Calculated properties

Ag12GaSn3 in No. 123 | r2SCAN+SOC | D(E) averaged from about 0.4 eV below to about 0.4 eV above EF: 0.293 states/eV per atom
SrRhAs in P213 | optB88-vdW | D(E) averaged from about 0.4 eV below to about 0.4 eV above EF: 0.336 states/eV per atom
BaAg2Sb2 in No. 67 | HSE06 | D(E) averaged from about 0.4 eV below to about 0.4 eV above EF: 0.248 states/eV per atom
Sc4As2SeS in No. 10, neutral Sc vacancy (VSc) (next to 3 As, 2 S and 1 Se), supercell of 32 atoms | LDA | D(E) averaged from about 0.4 eV below to about 0.4 eV above EF: 0.324 states/eV per atom
D019 MoCo3, Ca on the Co site (CaCo), 1 out of 18 | r²SCAN (remark: doubtful) | D(E) averaged from about 0.4 eV below to about 0.4 eV above EF: 0.780 states/eV per atom | spin polarization ratio near the Fermi energy: -0.13 % | total spin moment per cell: 8.386 Bohr magnetons | max. atomic spin moment ms: 1.106 Bohr magnetons
MnIr7 in No. 139, Mo on the Mn site (MoMn), 1 out of 4 | r2SCAN+rVV10 | D(E) averaged from about 0.4 eV below to about 0.4 eV above EF: 0.800 states/eV per atom | spin polarization ratio near the Fermi energy: 3.85 % | total spin moment per cell: 3.905 Bohr magnetons | max. atomic spin moment ms: 3.760 Bohr magnetons
Sr3Ga2Al2 in No. 12, Tl on the Al site (TlAl), 1 out of 8 | GGA-PBEsol | D(E) averaged from about 0.4 eV below to about 0.4 eV above EF: 0.650 states/eV per atom
Cu2SnTe3 in No. 8 | HSE06 | D(E) averaged from about 0.4 eV below to about 0.4 eV above EF: 0.053 states/eV per atom